{"compound": "K2HgO2", "space_group": "I4/mmm, tetragonal", "method": "DFT (r2SCAN)", "mass density [g/cm^3]": 4.87}
{"compound": "LaRu2In2B", "space_group": "P4/mmm, tetragonal", "method": "DFT (r2SCAN)", "mass density [g/cm^3]": 8.59, "decomposition energy (negative if stable) [meV per atom]": 37, "cohesive energy (E_coh) [eV/atom]": 5.04, "Fermi-level density of states [per eV per atom]": 0.31}
{"compound": "LiMgZnGa", "space_group": "F-43m, cubic", "method": "DFT (r2SCAN)", "mass density [g/cm^3]": 4.40, "cohesive energy (E_coh) [eV/atom]": 2.08, "Fermi-level density of states [per eV per atom]": 0.174}
{"compound": "La3Y", "space_group": "Pm-3m, cubic", "method": "r2SCAN+rVV10", "mass density [g/cm^3]": 5.94, "decomposition energy (negative if stable) [meV per atom]": 26, "cohesive energy (E_coh) [eV/atom]": 4.23, "Fermi-level density of states [per eV per atom]": 1.26}
{"compound": "BeHI", "space_group": "Cmc2_1, orthorhombic", "method": "r2SCAN+rVV10", "mass density [g/cm^3]": 3.80, "decomposition energy (negative if stable) [meV per atom]": -12, "cohesive energy (E_coh) [eV/atom]": 2.94}
{"compound": "Rb6SeI", "space_group": "Amm2, orthorhombic", "method": "DFT (r2SCAN)", "mass density [g/cm^3]": 2.48, "decomposition energy (negative if stable) [meV per atom]": 100, "cohesive energy (E_coh) [eV/atom]": 1.84, "Fermi-level density of states [per eV per atom]": 0.45}
{"compound": "LuAu2In", "space_group": "Fm-3m", "method": "DFT (PBEsol)", "mass density [g/cm^3]": 14.39, "Fermi-level density of states [per eV per atom]": 0.40}
{"compound": "SrCu", "space_group": "Cmcm, orthorhombic", "method": "DFT (r2SCAN)", "mass density [g/cm^3]": 4.44, "decomposition energy (negative if stable) [meV per atom]": 44, "cohesive energy (E_coh) [eV/atom]": 2.88, "Fermi-level density of states [per eV per atom]": 0.56}
{"compound": "Sr2Nb2O5", "space_group": "P4/mmm, tetragonal", "method": "DFT (r2SCAN)", "mass density [g/cm^3]": 5.60, "decomposition energy (negative if stable) [meV per atom]": 146, "cohesive energy (E_coh) [eV/atom]": 6.18, "Fermi-level density of states [per eV per atom]": 0.19}
{"compound": "BaMgH2F2", "space_group": "Cmc2_1, orthorhombic", "method": "r2SCAN+rVV10", "mass density [g/cm^3]": 3.94, "cohesive energy (E_coh) [eV/atom]": 4.02}
{"compound": "YbHg3", "space_group": "P6_3/mmc, hexagonal", "method": "DFT (r2SCAN)", "mass density [g/cm^3]": 13.44, "decomposition energy (negative if stable) [meV per atom]": -43, "cohesive energy (E_coh) [eV/atom]": 1.29, "Fermi-level density of states [per eV per atom]": 0.54}
{"compound": "La2Ir2I", "space_group": "R-3m", "method": "r2SCAN+rVV10", "mass density [g/cm^3]": 9.25, "decomposition energy (negative if stable) [meV per atom]": 6, "cohesive energy (E_coh) [eV/atom]": 6.11, "Fermi-level density of states [per eV per atom]": 0.48}
{"compound": "Sb2S3", "space_group": "C2/m, monoclinic", "method": "DFT (r2SCAN)", "mass density [g/cm^3]": 4.18, "decomposition energy (negative if stable) [meV per atom]": 70, "cohesive energy (E_coh) [eV/atom]": 3.02, "experimental value": "Sb2S3 (Pnma): cohesive energy 3.12 eV per atom (heats of formation); Sb2S3 (orthorhombic, Pnma): density 4.61 g/cm³ (single crystal, 293 K)"}
{"compound": "RuBe3", "space_group": "Pm-3m", "method": "DFT (PBE)", "mass density [g/cm^3]": 5.58, "decomposition energy (negative if stable) [meV per atom]": 47, "cohesive energy (E_coh) [eV/atom]": 4.76, "Fermi-level density of states [per eV per atom]": 0.49}
{"compound": "NaMgSb", "space_group": "F-43m, cubic", "method": "DFT (r2SCAN)", "mass density [g/cm^3]": 3.36, "decomposition energy (negative if stable) [meV per atom]": 68, "cohesive energy (E_coh) [eV/atom]": 2.37}
{"compound": "Te3I2", "space_group": "C2/m, monoclinic", "method": "optB86b-vdW", "mass density [g/cm^3]": 5.49, "decomposition energy (negative if stable) [meV per atom]": 117, "Fermi-level density of states [per eV per atom]": 0.09}